HfWN (space group P31m) | r²SCAN | E$_{f}$: -0.87 eV per atom
AlB2-type ScB$_{2}$ (space group P6/mmm), +1% uniaxial strain along [11-20] | PBEsol (remark: without LO-TO splitting) | highest phonon wavenumber at q = 0 (without LO–TO splitting): 766 1/cm
Pb$_{2}$SnSe$_{2}$Te (space group I4mm) | PBE (remark: doubtful: the gap is so narrow that the bands may be inverted) | m$_{e}$*: 0.17 mₑ
Hf$_{4}$CN$_{3}$ (space group C2/m), started as C2/m (form 1) | PET-MAD-S 1.6 (machine-learned potential) | E$_{f}$: -1.76 eV per atom
Ag2InGaTe4 (space group Fmm2) | PBE | density ρ: 5.677 g/cc | average nearest-neighbour interatomic distance: 2.742 Å
hexagonal ordered W0.5Mo0.5PI (space group P-6m2) | PBE+D3(BJ) | E$_{f}$: 0.06 eV per atom
argutite (GeO$_{2}$), +2% uniaxial strain along [100], other dimensions held | HSE06+D3(BJ) | computed E$_{g}$: 3.32 eV; vs expt.: unstrained GeO2 (rutile, P42/mnm): band gap = 4.68 eV
SrCa$_{3}$F$_{8}$ (space group Pm$\bar{3}$m), +3% uniaxial strain along [111], other dimensions held | HSE06@PBE | computed E$_{g}$: 9.15 eV
PbCd2S3 (space group Cc), -1.2% uniaxial strain along [010] | PBEsol | strain energy per atom: 0.065 meV/atom | uniaxial stress (+ tensile, − compressive): -0.076 GPa
Cr$_{3}$Re$_{7}$ (space group P3m1) | PBEsol | computed E$_{g}$: 0.00 eV
ZnSnO2 (space group P4mm), at 2 GPa | PBE+D3(BJ) | lowest q = 0 optical phonon frequency ν$_{opt}$ (minus sign if imaginary): 149.8 1/cm
W$_{3}$GeSi$_{5}$ (space group Imm2), +0.8% biaxial strain in the (001) plane | WC (remark: doubtful) | mean density of states in a window of roughly ±0.2 eV centred on E$_{F}$: 0.103 states/eV per atom
Ba$_{2}$FeNbO$_{6}$ (space group P4/mmm), -3% biaxial strain in the (110) plane | HSE06 (remark: not the ground state) | magnetic moment: 0.50 μB per atom
Co$_{2}$AgPd (space group P$\bar{6}$m2) | PBE | volume per atom: 14.0 Å³ per atom
Cd$_{2}$Zn$_{3}$Se$_{4}$Te (space group Imm2), +1.5% biaxial strain in the (001) plane | Stillinger-Weber (force field) | strain energy per atom: 3.363 meV/atom | average in-plane stress (tensile positive): 1.374 GPa
Si$_{5}$C$_{3}$Ge$_{2}$ (space group R3m) | PET-OMAD-S (machine-learned potential) | B$_{0}$: 127 GPa